Relaxed structures from a DFT study of Rh on Ta's site in Ta2O5 (C2/c)

They can include metastable forms and reference structures, such as a clean host or a free molecule. Learned potentials proposed many of the starting structures, and made any amorphous part.

A periodic cell (O50RhTa19, net moment 2 μB), relaxed in HSE06 with forces of up to 0.15 eV/Å left:
70
Lattice="6.4114 -7.3006 0.0282 -7.7548 -2.4335 5.341 -5.068 -7.3006 -5.3974" pbc="T T T"
Ta -0.672 -13.442 -4.119
Ta -3.617 -10.962 -4.004
O -5.356 -6.78 -4.03
Rh -3.542 -6.063 -3.85
O -1.779 -14.942 -3.373
O -1.798 -10.077 -3.378
O 2.113 -11.919 -2.804
O -4.288 -9.488 -2.828
O -0.792 -12.418 -2.576
O -7.195 -10.002 -2.599
O -0.795 -7.561 -2.568
O -3.296 -6.936 -2.055
O -3.304 -11.825 -2.041
O 3.129 -9.397 -2.007
Ta -1.404 -10.924 -1.469
Ta -7.853 -8.515 -1.483
O -6.082 -7.824 -1.376
Ta -1.43 -6.07 -1.444
Ta -4.235 -13.296 -1.293
O -6.055 -12.747 -1.329
Ta 2.133 -10.954 -1.261
O 0.35 -10.246 -1.34
Ta -4.296 -8.507 -1.29
O 0.343 -5.385 -1.344
Ta 2.128 -6.059 -1.221
O -2.513 -14.282 -0.679
O -8.869 -11.839 -0.719
O -2.456 -9.39 -0.714
O -2.453 -4.526 -0.695
O 3.962 -6.962 -0.65
O 1.43 -2.702 -0.152
O -4.954 -9.995 -0.149
O 1.455 -7.548 -0.098
O -4.956 -5.124 -0.142
O -4.96 -14.946 -0.005
O -7.849 -14.361 0.084
O -1.492 -11.911 0.087
O -7.861 -9.46 0.082
O -1.467 -7.037 0.102
O -1.461 -2.172 0.107
O -10.367 -10.1 0.609
O -3.958 -7.631 0.649
O -3.993 -12.539 0.661
O 2.455 -5.19 0.683
O -3.958 -2.773 0.651
Ta -8.578 -10.935 1.201
Ta -2.131 -8.537 1.237
Ta -8.528 -6.091 1.207
Ta -2.114 -3.671 1.239
O -6.772 -11.622 1.301
O -0.339 -9.199 1.328
O -6.751 -6.768 1.303
O -0.338 -4.347 1.339
Ta -5.005 -10.956 1.413
Ta 1.446 -8.536 1.44
Ta -4.971 -6.08 1.418
O -3.135 -10.072 1.984
O -9.525 -7.642 1.963
O -3.117 -5.204 1.995
O -5.624 -9.478 2.563
O 0.773 -7.074 2.627
O -5.616 -4.606 2.556
O -2.131 -7.557 2.784
O -8.539 -5.124 2.761
O -4.617 -6.966 3.347
O -4.626 -2.095 3.342
Ta -2.798 -10.94 3.92
Ta -2.792 -6.078 3.939
O -1.023 -10.238 4.002
Ta -5.663 -3.602 4.112

A periodic cell (O50RhTa19, charge -1, net moment 1 μB), relaxed in HSE06 with forces of up to 0.19 eV/Å left:
70
Lattice="6.4114 -7.3006 0.0282 -7.7548 -2.4335 5.341 -5.068 -7.3006 -5.3974" pbc="T T T"
Ta -0.654 -13.449 -4.136
O -5.361 -6.756 -4.075
Ta -3.624 -11.002 -3.956
Rh -3.516 -6.045 -3.852
O -1.77 -14.957 -3.381
O -1.803 -10.074 -3.378
O 2.132 -11.912 -2.807
O -4.296 -9.494 -2.82
O -0.781 -12.433 -2.58
O -7.192 -10.004 -2.604
O -0.794 -7.557 -2.572
O -3.299 -11.856 -2.015
O 3.124 -9.392 -2
O -3.285 -6.948 -2.036
Ta -1.457 -10.978 -1.475
Ta -7.851 -8.506 -1.476
O -6.083 -12.699 -1.356
O 0.322 -10.269 -1.362
O -6.076 -7.825 -1.38
Ta -1.449 -6.064 -1.448
Ta 2.1 -10.946 -1.267
Ta -4.292 -8.503 -1.294
O 0.337 -5.394 -1.342
Ta -4.326 -13.438 -1.216
Ta 2.119 -6.061 -1.224
O -2.437 -14.264 -0.688
O -8.87 -11.832 -0.718
O -2.463 -9.394 -0.702
O 3.963 -6.959 -0.658
O -2.457 -4.527 -0.698
O -4.948 -14.889 -0.117
O -4.963 -9.981 -0.14
O 1.461 -7.568 -0.117
O -4.958 -5.124 -0.144
O 1.443 -2.7 -0.101
O -7.876 -14.334 0.082
O -1.461 -11.895 0.117
O -7.852 -9.468 0.08
O -1.46 -7.034 0.102
O -1.463 -2.167 0.11
O -10.351 -10.083 0.611
O -3.96 -2.778 0.646
O -3.962 -12.499 0.674
O -3.957 -7.624 0.656
O 2.443 -5.205 0.676
Ta -8.573 -10.944 1.206
Ta -2.126 -8.534 1.231
Ta -8.524 -6.087 1.209
Ta -2.124 -3.664 1.237
O -6.766 -11.625 1.304
O -0.337 -9.195 1.334
O -6.744 -6.768 1.314
O -0.349 -4.351 1.328
Ta -4.996 -10.955 1.407
Ta 1.449 -8.521 1.448
Ta -4.973 -6.075 1.423
O -3.133 -10.066 1.99
O -9.492 -7.623 1.961
O -3.127 -5.199 1.99
O -5.621 -9.475 2.559
O 0.786 -7.055 2.581
O -5.617 -4.611 2.576
O -2.133 -7.55 2.779
O -8.531 -5.122 2.772
O -4.624 -6.967 3.343
O -4.625 -2.099 3.346
Ta -2.798 -10.946 3.918
Ta -2.796 -6.068 3.934
O -1.025 -10.249 4.001
Ta -5.669 -3.61 4.142

A periodic cell (O50RhTa19, charge -2), relaxed in HSE06 with forces of up to 0.21 eV/Å left:
70
Lattice="6.4114 -7.3006 0.0282 -7.7548 -2.4335 5.341 -5.068 -7.3006 -5.3974" pbc="T T T"
Ta -0.645 -13.452 -4.144
O -5.371 -6.766 -4.068
Ta -3.629 -11.014 -3.941
Rh -3.514 -6.073 -3.819
O -1.766 -14.958 -3.385
O -1.798 -10.074 -3.384
O 2.13 -11.893 -2.787
O -4.296 -9.483 -2.825
O -0.773 -12.44 -2.581
O -7.184 -10 -2.607
O -0.794 -7.559 -2.576
O -3.287 -11.837 -2.033
O 3.129 -9.379 -2.001
O -3.282 -6.961 -1.958
Ta -1.473 -10.997 -1.48
Ta -7.854 -8.502 -1.476
Ta -1.478 -6.068 -1.457
O -6.099 -12.667 -1.385
O 0.306 -10.266 -1.366
O -6.077 -7.823 -1.377
Ta 2.086 -10.941 -1.277
Ta -4.295 -8.503 -1.289
O 0.327 -5.405 -1.343
Ta -4.368 -13.497 -1.179
Ta 2.107 -6.058 -1.225
O -2.418 -14.257 -0.691
O -8.86 -11.838 -0.73
O -2.463 -9.397 -0.693
O 3.965 -6.958 -0.664
O -2.458 -4.52 -0.695
O -4.954 -14.859 -0.155
O -4.961 -9.979 -0.133
O 1.467 -7.576 -0.127
O -4.965 -5.117 -0.131
O 1.445 -2.704 -0.097
O -7.872 -14.333 0.078
O -1.454 -11.898 0.121
O -7.836 -9.467 0.076
O -1.452 -7.03 0.108
O -1.461 -2.163 0.106
O -10.314 -10.113 0.58
O -3.954 -12.49 0.671
O -3.959 -7.626 0.67
O 2.434 -5.205 0.667
O -3.955 -2.771 0.659
Ta -8.583 -10.943 1.201
Ta -2.123 -8.534 1.222
Ta -8.53 -6.095 1.21
Ta -2.135 -3.656 1.233
O -6.76 -11.627 1.294
O -0.337 -9.199 1.334
O -6.746 -6.77 1.321
O -0.355 -4.344 1.32
Ta -4.999 -10.961 1.41
Ta -4.977 -6.072 1.429
Ta 1.447 -8.508 1.456
O -3.127 -10.064 1.991
O -9.479 -7.617 1.967
O -3.125 -5.201 1.986
O -5.622 -9.473 2.555
O 0.791 -7.044 2.555
O -5.61 -4.613 2.579
O -2.132 -7.553 2.776
O -8.528 -5.118 2.77
O -4.629 -6.971 3.344
O -4.616 -2.1 3.339
Ta -2.798 -10.942 3.913
Ta -2.787 -6.066 3.928
O -1.022 -10.249 4.001
Ta -5.668 -3.613 4.157

A periodic cell (O50RhTa19, charge -3, net moment 1 μB), relaxed in HSE06 with forces of up to 0.24 eV/Å left:
70
Lattice="6.4114 -7.3006 0.0282 -7.7548 -2.4335 5.341 -5.068 -7.3006 -5.3974" pbc="T T T"
Ta -0.69 -13.474 -4.147
O -5.548 -6.987 -4.085
Ta -3.648 -11.023 -3.932
Rh -3.531 -6.124 -3.833
O -1.822 -14.947 -3.357
O -1.788 -10.082 -3.407
O 2.099 -11.852 -2.803
O -4.303 -9.473 -2.836
O -0.738 -12.442 -2.563
O -7.18 -9.985 -2.607
O -0.801 -7.57 -2.581
O -3.274 -11.82 -2.058
O 3.151 -9.372 -2
O -3.286 -6.973 -1.932
Ta -1.454 -10.999 -1.508
Ta -7.868 -8.499 -1.462
Ta -1.512 -6.054 -1.487
O -6.092 -12.674 -1.37
O 0.31 -10.225 -1.372
O -6.087 -7.829 -1.354
Ta 2.084 -10.927 -1.295
Ta -4.302 -8.509 -1.291
O 0.318 -5.42 -1.311
Ta -4.37 -13.513 -1.156
Ta 2.082 -6.052 -1.235
O -2.418 -14.248 -0.672
O -8.828 -11.87 -0.749
O -2.473 -9.393 -0.703
O 3.934 -6.953 -0.676
O -2.471 -4.519 -0.693
O -4.965 -14.889 -0.178
O -4.961 -9.986 -0.135
O 1.471 -7.591 -0.126
O -4.959 -5.101 -0.137
O 1.433 -2.709 -0.105
O -7.856 -14.363 0.084
O -1.422 -11.851 0.108
O -7.82 -9.471 0.082
O -1.447 -7.025 0.105
O -1.464 -2.182 0.078
O -10.266 -10.172 0.563
O -3.941 -12.491 0.665
O -3.964 -7.622 0.667
O 2.388 -5.203 0.651
O -3.952 -2.76 0.695
Ta -8.569 -10.959 1.203
Ta -2.111 -8.523 1.191
Ta -8.498 -6.051 1.218
Ta -2.156 -3.643 1.235
O -6.735 -11.648 1.287
O -0.343 -9.214 1.339
O -6.717 -6.74 1.312
O -0.368 -4.333 1.329
Ta -4.991 -10.957 1.42
Ta -4.952 -6.06 1.419
Ta 1.433 -8.502 1.469
O -3.139 -10.04 1.99
O -3.107 -5.204 1.98
O -9.317 -7.53 2.063
O -5.656 -9.479 2.545
O 0.771 -7.036 2.558
O -5.584 -4.606 2.58
O -2.128 -7.558 2.762
O -8.483 -5.031 2.751
O -4.63 -6.981 3.345
O -4.619 -2.096 3.362
Ta -2.786 -10.905 3.924
Ta -2.774 -6.089 3.938
O -1.007 -10.217 4.017
Ta -5.673 -3.622 4.174

A periodic cell (O50RhTa19, charge -4), relaxed in HSE06 with forces of up to 0.15 eV/Å left:
70
Lattice="6.4114 -7.3006 0.0282 -7.7548 -2.4335 5.341 -5.068 -7.3006 -5.3974" pbc="T T T"
Ta -0.665 -13.453 -4.154
O -5.425 -6.81 -4.045
Ta -3.638 -11.025 -3.913
Rh -3.545 -6.076 -3.807
O -1.778 -14.957 -3.376
O -1.802 -10.085 -3.394
O 2.066 -11.729 -2.853
O -4.296 -9.477 -2.817
O -0.766 -12.435 -2.572
O -7.175 -9.995 -2.61
O -0.825 -7.552 -2.605
O -3.283 -11.827 -2.034
O 3.139 -9.36 -1.981
O -3.314 -6.946 -1.931
Ta -1.458 -10.998 -1.482
Ta -7.849 -8.505 -1.497
Ta -1.478 -6.084 -1.503
O -6.084 -12.647 -1.39
O -6.085 -7.824 -1.358
Ta 2.083 -10.945 -1.268
O 0.294 -10.236 -1.339
Ta -4.292 -8.502 -1.267
O 0.331 -5.399 -1.348
Ta -4.367 -13.503 -1.165
Ta 2.104 -6.052 -1.216
O -8.856 -11.874 -0.803
O -2.421 -14.263 -0.688
O -2.467 -9.398 -0.7
O 3.977 -6.946 -0.667
O -2.449 -4.499 -0.7
O -4.97 -14.868 -0.179
O -4.957 -9.975 -0.111
O 1.468 -7.572 -0.117
O -4.951 -5.112 -0.134
O 1.449 -2.73 -0.085
O -7.859 -14.34 0.081
O -1.447 -11.9 0.115
O -7.854 -9.483 0.051
O -1.432 -7.04 0.095
O -1.445 -2.169 0.103
O -10.332 -10.121 0.592
O -3.948 -12.507 0.669
O -3.944 -7.632 0.681
O 2.429 -5.202 0.672
O -3.946 -2.753 0.704
Ta -8.613 -10.966 1.151
Ta -2.126 -8.521 1.192
Ta -8.526 -6.106 1.206
Ta -2.139 -3.654 1.209
O -6.755 -11.6 1.304
O -0.339 -9.21 1.334
O -6.744 -6.793 1.309
O -0.357 -4.351 1.331
Ta -4.999 -10.972 1.44
Ta 1.435 -8.515 1.466
Ta -4.992 -6.046 1.459
O -3.105 -10.056 1.99
O -9.473 -7.605 1.976
O -3.095 -5.212 1.974
O -5.621 -9.47 2.562
O 0.794 -7.043 2.557
O -5.61 -4.626 2.57
O -2.12 -7.568 2.775
O -8.523 -5.119 2.763
O -4.618 -6.982 3.347
O -4.621 -2.103 3.339
Ta -2.776 -10.934 3.9
Ta -2.753 -6.087 3.914
O -1.008 -10.274 4.015
Ta -5.62 -3.625 4.216

A periodic cell (O50RhTa19, charge -4), relaxed in HSE06 with forces of up to 0.11 eV/Å left:
70
Lattice="6.4114 -7.3006 0.0282 -7.7548 -2.4335 5.341 -5.068 -7.3006 -5.3974" pbc="T T T"
Ta -0.7 -13.46 -4.154
O -5.565 -6.984 -4.084
Ta -3.635 -11.013 -3.922
Rh -3.522 -6.133 -3.823
O -1.833 -14.941 -3.366
O -1.782 -10.083 -3.411
O 2.124 -11.891 -2.784
O -4.296 -9.48 -2.821
O -0.744 -12.442 -2.566
O -7.193 -9.975 -2.617
O -0.791 -7.581 -2.558
O -3.264 -11.828 -2.043
O 3.141 -9.383 -2.004
O -3.282 -6.988 -1.911
Ta -1.459 -10.991 -1.509
Ta -7.857 -8.521 -1.492
Ta -1.504 -6.071 -1.494
O -6.091 -12.661 -1.362
O 0.314 -10.236 -1.39
O -6.087 -7.816 -1.365
Ta 2.09 -10.939 -1.289
Ta -4.308 -8.505 -1.278
O 0.319 -5.408 -1.307
Ta -4.363 -13.518 -1.165
Ta 2.079 -6.046 -1.22
O -2.423 -14.244 -0.67
O -8.838 -11.854 -0.744
O -2.46 -9.394 -0.701
O 3.932 -6.951 -0.683
O -2.486 -4.533 -0.69
O -4.964 -14.882 -0.179
O -4.962 -9.982 -0.126
O 1.458 -7.58 -0.127
O -4.968 -5.109 -0.133
O 1.433 -2.704 -0.107
O -7.858 -14.355 0.072
O -1.409 -11.847 0.105
O -7.824 -9.476 0.084
O -1.44 -7.018 0.12
O -1.471 -2.184 0.066
O -10.278 -10.156 0.577
O -3.942 -12.486 0.671
O -3.96 -7.625 0.673
O 2.396 -5.209 0.652
O -3.98 -2.762 0.682
Ta -8.571 -10.937 1.191
Ta -2.109 -8.517 1.195
Ta -8.497 -6.057 1.198
Ta -2.131 -3.652 1.2
O -6.739 -11.646 1.291
O -0.345 -9.215 1.335
O -6.716 -6.745 1.317
O -0.357 -4.338 1.339
Ta -4.997 -10.959 1.427
Ta -4.951 -6.058 1.431
Ta 1.44 -8.511 1.464
O -3.136 -10.035 1.983
O -3.123 -5.207 1.986
O -9.291 -7.526 2.073
O -5.646 -9.479 2.551
O 0.757 -7.04 2.556
O -5.598 -4.604 2.574
O -8.492 -5.028 2.734
O -2.126 -7.555 2.77
O -4.628 -2.092 3.349
O -4.631 -6.973 3.352
Ta -2.786 -10.9 3.901
Ta -2.771 -6.072 3.924
O -1.007 -10.228 4.024
Ta -5.667 -3.63 4.174

A periodic cell (O50RhTa19, charge +4), relaxed in DD-RSH-CAM with forces of up to 0.18 eV/Å left:
70
Lattice="6.4114 -7.3006 0.0282 -7.7548 -2.4335 5.341 -5.068 -7.3006 -5.3974" pbc="T T T"
Ta -0.789 -13.343 -4.141
Ta -3.592 -10.898 -3.988
O -5.289 -6.684 -3.881
Rh -3.581 -6.065 -3.756
O -1.752 -10.075 -3.364
O -1.767 -14.91 -3.334
O 2.159 -11.909 -2.837
O -4.235 -9.451 -2.835
O -0.761 -12.395 -2.598
O -7.209 -10.007 -2.594
O -0.933 -7.556 -2.616
O -3.267 -11.809 -2.08
O -3.289 -6.922 -2.105
O 3.148 -9.423 -2.019
Ta -1.389 -10.883 -1.462
Ta -7.87 -8.544 -1.523
O -6.056 -12.744 -1.366
Ta -1.367 -6.045 -1.419
O 0.388 -5.409 -1.357
Ta -4.227 -13.24 -1.327
O 0.38 -10.27 -1.324
O -6.104 -7.89 -1.33
Ta 2.179 -6.083 -1.265
Ta -4.361 -8.629 -1.207
Ta 2.16 -10.892 -1.135
O -8.881 -11.828 -0.693
O -2.449 -9.407 -0.701
O 3.983 -6.979 -0.662
O -2.423 -4.532 -0.687
O -2.616 -14.326 -0.644
O -4.953 -10.096 -0.177
O -4.887 -5.187 -0.226
O 1.491 -7.52 -0.098
O 1.508 -2.559 -0.085
O -4.97 -14.919 0.042
O -7.751 -14.405 0.045
O -1.518 -11.949 0.048
O -8.04 -9.474 0.085
O -1.467 -7.056 0.089
O -1.45 -2.178 0.112
O -4.002 -12.57 0.644
O -3.954 -7.67 0.607
O -3.949 -2.769 0.619
O -10.505 -9.854 0.744
O 2.546 -5.154 0.672
Ta -8.447 -11.024 1.171
Ta -2.082 -8.541 1.215
Ta -8.5 -6.071 1.183
Ta -2.066 -3.675 1.236
O -0.315 -9.2 1.314
O -6.739 -6.765 1.262
O -0.289 -4.307 1.334
O -6.728 -11.623 1.368
Ta 1.428 -8.473 1.445
Ta -4.944 -6.145 1.366
Ta -4.906 -10.966 1.472
O -3.13 -10.087 1.972
O -9.603 -7.661 2.009
O -3.128 -5.194 1.988
O -5.653 -4.625 2.448
O -5.61 -9.484 2.53
O 0.785 -7.056 2.617
O -8.551 -5.13 2.736
O -2.132 -7.557 2.758
O -4.61 -6.96 3.299
O -4.633 -2.118 3.308
Ta -2.747 -10.947 3.936
Ta -2.755 -6.097 3.873
O -0.982 -10.266 4.008
Ta -5.624 -3.67 3.953

A periodic cell (O50RhTa19, charge +4), relaxed in DD-RSH-CAM with forces of up to 0.15 eV/Å left:
70
Lattice="6.4114 -7.3006 0.0282 -7.7548 -2.4335 5.341 -5.068 -7.3006 -5.3974" pbc="T T T"
Ta -0.893 -13.304 -4.164
Ta -3.591 -10.843 -3.988
O -5.333 -6.821 -3.94
Rh -3.547 -6.028 -3.809
O -1.747 -10.064 -3.376
O -1.793 -14.895 -3.335
O 2.083 -11.838 -2.879
O -4.224 -9.413 -2.843
O -0.713 -12.401 -2.604
O -7.2 -9.983 -2.592
O -0.946 -7.541 -2.595
O -3.237 -11.778 -2.093
O -3.316 -6.911 -2.063
O 3.142 -9.476 -2.028
Ta -1.373 -10.891 -1.451
Ta -7.882 -8.517 -1.507
Ta -1.316 -6.02 -1.432
Ta -4.185 -13.185 -1.327
O -6.034 -12.761 -1.335
O 0.397 -10.269 -1.302
O -6.1 -7.884 -1.325
Ta 2.192 -6.098 -1.295
O 0.415 -5.378 -1.336
Ta -4.41 -8.722 -1.144
Ta 2.164 -10.857 -0.991
O -2.586 -14.296 -0.679
O -8.87 -11.829 -0.705
O -2.459 -9.422 -0.699
O 3.983 -6.982 -0.671
O -2.429 -4.527 -0.666
O -5.004 -10.182 -0.19
O -4.897 -5.199 -0.226
O 1.496 -7.518 -0.101
O 1.492 -2.593 -0.13
O -5.015 -14.946 0.006
O -7.804 -14.394 0.034
O -1.516 -11.946 0.039
O -8.035 -9.466 0.088
O -1.47 -7.045 0.077
O -1.46 -2.19 0.097
O -4.008 -12.597 0.643
O -10.413 -9.985 0.608
O -3.97 -7.695 0.588
O 2.503 -5.157 0.683
O -3.964 -2.748 0.675
Ta -8.439 -10.993 1.204
Ta -2.088 -8.524 1.207
Ta -8.494 -6.105 1.187
O -0.326 -9.189 1.321
O -6.724 -6.772 1.269
Ta -2.029 -3.68 1.266
O -6.724 -11.639 1.384
Ta -4.94 -6.143 1.37
O -0.271 -4.311 1.378
Ta -4.91 -11.024 1.508
Ta 1.4 -8.417 1.477
O -3.15 -10.091 1.974
O -9.558 -7.611 2.002
O -3.107 -5.191 1.984
O -5.628 -4.617 2.422
O -5.631 -9.502 2.515
O 0.759 -7.026 2.627
O -2.138 -7.55 2.748
O -8.528 -5.116 2.723
O -4.606 -6.97 3.291
O -4.639 -2.096 3.312
Ta -2.716 -10.954 3.919
Ta -2.749 -6.086 3.89
Ta -5.598 -3.679 3.947
O -0.969 -10.272 4.028

A periodic cell (O50RhTa19, charge +3, net moment 1 μB), relaxed in DD-RSH-CAM with forces of up to 0.11 eV/Å left:
70
Lattice="6.4114 -7.3006 0.0282 -7.7548 -2.4335 5.341 -5.068 -7.3006 -5.3974" pbc="T T T"
Ta -0.915 -13.293 -4.153
Ta -3.648 -10.85 -3.974
O -5.337 -6.778 -3.992
Rh -3.534 -6.003 -3.809
O -1.763 -10.06 -3.374
O -1.791 -14.906 -3.349
O 2.132 -11.906 -2.762
O -4.236 -9.407 -2.832
O -0.776 -12.41 -2.584
O -7.219 -9.984 -2.597
O -0.931 -7.541 -2.592
O -3.282 -11.784 -2.093
O -3.308 -6.921 -2.065
O 3.149 -9.406 -2.012
Ta -7.897 -8.522 -1.507
Ta -4.202 -13.235 -1.36
Ta -1.389 -10.886 -1.446
Ta -1.317 -6.014 -1.425
O -6.044 -12.777 -1.34
O 0.361 -10.258 -1.312
O -6.118 -7.879 -1.331
Ta 2.19 -6.1 -1.304
O 0.412 -5.37 -1.333
Ta 2.139 -10.963 -1.203
Ta -4.423 -8.715 -1.129
O -2.589 -14.302 -0.676
O -8.873 -11.832 -0.7
O -2.48 -9.412 -0.695
O 3.972 -6.963 -0.674
O -2.43 -4.541 -0.682
O -5.029 -10.165 -0.184
O -4.918 -5.166 -0.166
O 1.488 -7.521 -0.116
O 1.48 -2.585 -0.111
O -5.007 -14.925 0.019
O -7.828 -14.372 0.05
O -1.511 -11.939 0.044
O -8.047 -9.481 0.083
O -1.464 -7.043 0.079
O -1.456 -2.169 0.095
O -3.994 -12.569 0.636
O -10.4 -9.996 0.618
O -3.977 -7.683 0.588
O -3.945 -2.761 0.64
O 2.481 -5.153 0.695
Ta -8.452 -11.009 1.221
Ta -2.089 -8.517 1.209
Ta -8.509 -6.09 1.193
Ta -2.122 -3.65 1.237
O -0.327 -9.19 1.312
O -6.743 -6.769 1.277
O -0.326 -4.277 1.346
O -6.722 -11.643 1.394
Ta 1.438 -8.502 1.413
Ta -4.958 -6.13 1.382
Ta -4.904 -11.043 1.511
O -3.15 -10.074 1.966
O -9.534 -7.615 1.998
O -3.132 -5.192 1.994
O -5.633 -9.478 2.495
O -5.654 -4.628 2.46
O 0.788 -7.058 2.606
O -8.536 -5.101 2.727
O -2.146 -7.55 2.752
O -4.61 -6.969 3.311
O -4.644 -2.108 3.309
Ta -2.737 -10.941 3.924
Ta -2.766 -6.078 3.896
O -0.98 -10.252 4.025
Ta -5.621 -3.669 3.97

A periodic cell (O50RhTa19, charge +2, net moment 2 μB), relaxed in DD-RSH-CAM with forces of up to 0.15 eV/Å left:
70
Lattice="6.4114 -7.3006 0.0282 -7.7548 -2.4335 5.341 -5.068 -7.3006 -5.3974" pbc="T T T"
Ta -0.912 -13.315 -4.155
Ta -3.649 -10.888 -3.96
O -5.352 -6.788 -3.971
Rh -3.542 -6.021 -3.758
O -1.773 -10.068 -3.368
O -1.796 -14.918 -3.345
O 2.132 -11.902 -2.777
O -4.269 -9.449 -2.823
O -0.796 -12.419 -2.59
O -7.229 -9.992 -2.604
O -0.792 -7.569 -2.593
O -3.292 -11.811 -2.07
O 3.152 -9.4 -2.008
O -3.301 -6.941 -2.027
Ta -7.881 -8.532 -1.498
Ta -1.42 -6.085 -1.45
Ta -1.4 -10.892 -1.437
O -6.103 -7.874 -1.358
O 0.35 -5.412 -1.353
Ta -4.224 -13.274 -1.322
O -6.054 -12.783 -1.335
O 0.36 -10.268 -1.33
Ta 2.122 -6.087 -1.293
Ta 2.154 -10.936 -1.225
Ta -4.315 -8.513 -1.248
O -2.567 -14.312 -0.668
O -8.879 -11.843 -0.707
O -2.455 -9.402 -0.701
O 3.964 -6.97 -0.656
O -2.444 -4.538 -0.67
O -4.936 -10.016 -0.153
O 1.481 -7.527 -0.1
O -4.927 -5.133 -0.145
O 1.479 -2.598 -0.082
O -4.96 -14.959 0.008
O -7.842 -14.376 0.063
O -1.499 -11.939 0.056
O -8.034 -9.495 0.077
O -1.47 -7.055 0.095
O -1.462 -2.179 0.108
O -3.971 -12.545 0.634
O -3.956 -7.648 0.635
O -3.954 -2.76 0.641
O -10.395 -10.021 0.662
O 2.464 -5.174 0.692
Ta -8.434 -11.022 1.234
Ta -2.103 -8.524 1.233
Ta -8.518 -6.095 1.206
Ta -2.122 -3.666 1.231
O -6.698 -11.653 1.328
O -0.332 -9.194 1.326
O -6.747 -6.767 1.276
O -0.33 -4.301 1.348
Ta -4.906 -10.963 1.415
Ta 1.433 -8.513 1.427
Ta -4.96 -6.118 1.381
O -3.13 -10.072 1.98
O -9.534 -7.623 2.002
O -3.137 -5.196 2.008
O -5.63 -9.49 2.519
O -5.661 -4.628 2.493
O 0.787 -7.068 2.616
O -8.537 -5.108 2.736
O -2.144 -7.556 2.774
O -4.627 -6.972 3.333
O -4.646 -2.115 3.319
Ta -2.779 -10.952 3.931
Ta -2.787 -6.082 3.911
O -1 -10.277 4.032
Ta -5.635 -3.662 3.997

A periodic cell (O50RhTa19, charge +1, net moment 3 μB), relaxed in DD-RSH-CAM with forces of up to 0.20 eV/Å left:
70
Lattice="6.4114 -7.3006 0.0282 -7.7548 -2.4335 5.341 -5.068 -7.3006 -5.3974" pbc="T T T"
Ta -0.688 -13.422 -4.125
Ta -3.612 -10.947 -3.997
O -5.388 -6.741 -3.977
Rh -3.587 -6.027 -3.796
O -1.778 -10.059 -3.381
O -1.783 -14.937 -3.332
O 2.104 -11.885 -2.772
O -4.263 -9.467 -2.827
O -0.822 -12.393 -2.599
O -7.224 -10.007 -2.593
O -0.812 -7.561 -2.608
O -3.311 -11.808 -2.068
O 3.16 -9.397 -1.998
O -3.319 -6.93 -2.032
Ta -1.388 -10.922 -1.46
Ta -7.869 -8.529 -1.496
Ta -1.433 -6.081 -1.467
O 0.341 -5.422 -1.359
Ta -4.218 -13.27 -1.307
O -6.053 -12.792 -1.325
O 0.356 -10.257 -1.315
Ta -4.292 -8.517 -1.286
O -6.104 -7.897 -1.323
Ta 2.15 -10.939 -1.236
Ta 2.131 -6.06 -1.232
O -2.554 -14.305 -0.67
O -8.873 -11.842 -0.713
O -2.46 -9.404 -0.706
O -2.443 -4.532 -0.677
O 3.966 -6.97 -0.64
O -4.933 -10.007 -0.138
O 1.475 -7.535 -0.09
O -4.928 -5.128 -0.139
O 1.477 -2.593 -0.089
O -5.024 -14.94 0.024
O -7.861 -14.368 0.065
O -1.504 -11.935 0.059
O -8.04 -9.494 0.079
O -1.474 -7.055 0.077
O -1.457 -2.176 0.113
O -3.975 -12.534 0.645
O -10.442 -10.007 0.639
O -3.952 -7.646 0.635
O 2.439 -5.16 0.655
O -3.945 -2.754 0.662
Ta -8.443 -11.02 1.221
Ta -2.099 -8.53 1.217
Ta -8.527 -6.092 1.21
Ta -2.117 -3.67 1.238
O -6.706 -11.639 1.342
O -0.325 -9.18 1.328
O -6.753 -6.762 1.278
O -0.327 -4.3 1.335
Ta -4.911 -10.932 1.431
Ta 1.454 -8.512 1.44
Ta -4.958 -6.129 1.375
O -3.12 -10.072 1.983
O -9.555 -7.623 1.986
O -3.129 -5.198 2
O -5.654 -4.63 2.485
O -5.604 -9.484 2.565
O 0.791 -7.074 2.639
O -8.544 -5.118 2.742
O -2.145 -7.553 2.76
O -4.625 -6.963 3.329
O -4.645 -2.121 3.334
Ta -2.784 -10.945 3.942
Ta -2.791 -6.095 3.915
O -1.003 -10.285 3.982
Ta -5.644 -3.667 3.993
